DFT results

r2SCAN gives a 2D sheet of TaMoS2Se2 (+1% uniaxial strain along the shortest lattice vector) an electronic DOS in a window of about ±0.2 eV centered on the Fermi energy of 0.437 states/eV per atom, an energy difference ΔE with respect to the unstrained lattice of 1.124 meV per atom and a uniaxial stress as force per unit width (positive for tension) of 1.094 N/m.